Simulation summary

CaMnAsBi (I-4m2, No. 119) (with +3% equibiaxial strain parallel to (001) in the ordered crystal's frame) was studied in PBE, where its largest spin moment on one atom equals 3.585 μB.
A freestanding sheet of chromium thiophosphate (C2/m, No. 12) (2-layer) was studied in LDA, where its largest spin moment on one atom equals 2.894 μB.
Within r2SCAN, zinc chromite (I41/amd, No. 141) is found to have a largest spin moment on one atom of 2.406 μB.
Within PBEsol, a neutral Si vacancy in GeSiO4 (P21) (24-atom cell) (remark: doubtful) is found to have a largest spin moment on one atom of 0.798 μB.
Within PBEsol, the neutral point defect F_{i} in MnNiF4 (Cmmm, No. 65) (periodic cell with 24 atoms) (remark: doubtful) is found to have a largest spin moment on one atom of 4.343 μB.
Within r2SCAN+rVV10, a freestanding sheet of MoPtS3Se (Pm, No. 6) (1-layer) is found to have a largest spin moment on one atom of 0.000 μB.
A neutral Al vacancy (site 1 of 2) in rhombohedral Al4C3 (R-3m) (28-atom cell) was studied in revPBE, where its largest spin moment on one atom equals 0.091 μB.
Within LDA, a neutral Mg interstitial in MgZnSe2 (P3m1) (36-atom cell) is found to have a largest spin moment on one atom of 0.000 μB.